First-principles data

DFT (PBEsol) run on tetragonal Co3NiPt4 (space group I4/mmm) finished: ΔE_mix vs. P4/mmm CoPt and P4/mmm NiPt = 3.301 meV per atom
r2SCAN meta-GGA run on tetragonal CoNiPt2 (space group P4/mmm) (remark: doubtful: it includes the strain energy of another functional's geometry) finished: ΔE_mix vs. P4/mmm CoPt and P4/mmm NiPt = 0.208 meV per atom